First-principles data

Q: What does MACE-MPA-0+D3(BJ) (machine-learned potential) give for In2Ga5N7 (space group R3m)?
A: The Hill-averaged shear modulus G_H is 70.85 GPa, the isotropic Young's modulus in the Voigt–Reuss–Hill (VRH) scheme is 183.0 GPa, the single-crystal elastic constant C11 is 274.8 GPa, the single-crystal elastic constant C12 is 93.44 GPa, the single-crystal elastic constant C13 is 66.62 GPa and the single-crystal elastic constant C33 is 314.9 GPa.

Task: estimate the DFT (PBEsol) result for CaB2SiO6 (space group R-3).
Answer: Hill-averaged shear modulus G_H 79.34 GPa, isotropic Young's modulus in the Voigt–Reuss–Hill (VRH) scheme 201.9 GPa, single-crystal elastic constant C11 374.7 GPa, single-crystal elastic constant C12 93.64 GPa and single-crystal elastic constant C13 80.76 GPa

Task: estimate the PET-OMat-S (machine-learned potential) result for Al5PAs2Sb2 (space group Imm2).
Answer: Hill-averaged shear modulus G_H 34.15 GPa, isotropic Young's modulus in the Voigt–Reuss–Hill (VRH) scheme 86.32 GPa, Poisson's ratio (Hill) 0.264, hardness (Vickers, empirical estimate) 5.156 GPa, aggregate compressional wave velocity V_P 5.403 km/s and v_t (polycrystal) 3.060 km/s

Task: estimate the PET-OMAD-S (machine-learned potential) result for In3NP2 (space group Imm2).
Answer: Hill-averaged shear modulus G_H 35.52 GPa, isotropic Young's modulus in the Voigt–Reuss–Hill (VRH) scheme 92.81 GPa, Poisson's ratio (Hill) 0.306, hardness (Vickers, empirical estimate) 5.364 GPa, aggregate compressional wave velocity V_P 4.865 km/s and v_t (polycrystal) 2.570 km/s